Computed values

DD-PBE0 on HSE06 geometries run on beta-Ga2O3 in C2/m, Hf on Ga's site next to Mg on Ga's site, charge +1, spin 1/2, on the Ga site with 6 O at a mean 2.00 Å and the Ga site with 6 O at a mean 2.00 Å, about C1 symmetry, nucleus: Ga with 4 O at 1.81 to 1.92 Å, 1.92 Å from the atom with the most spin (remark: the isotropic part lacks core polarization) finished: isotropic ⁶⁹Ga hyperfine coupling a = -74.8 MHz, axial ⁶⁹Ga hyperfine coupling b (A∥ = a + 2b) = 2.12 MHz
PBEsol on HSE06 geometries run on wurtzite GaN in P63mc, Ir on Ga's site, charge -1, spin 3/2, about C3v symmetry, nucleus: Ga with 4 N at 1.90 to 1.96 Å, 3.19 Å from the atom with the most spin, mean of 6 alike (remark: the isotropic part lacks core polarization) finished: isotropic ⁶⁹Ga hyperfine coupling a = 2.32 MHz, axial ⁶⁹Ga hyperfine coupling b (A∥ = a + 2b) = 0.84 MHz